a free-standing Hf₀.₅Zr₀.₅O₂ slab (parent phase: polar orthorhombic Pca21, orientation: (100), cation layers: 6) (polar axis c, Hf and Zr in alternate planes, 1×2 cell, bare, doped with 2 Gd for Hf and 1 O vacancy per 51 Å² cell, dopants in the second cation layer at the face with the lower vacuum level before doping) was studied in r2SCAN on r2SCAN+rVV10 geometries (remark: the same calculation in r2SCAN+rVV10 missed its lab check; the doped film is only metastable; the doped film is only metastable with the dopants in the middle), where its segregation energy from the film's middle (negative if favorable) equals -0.049 eV per Gd.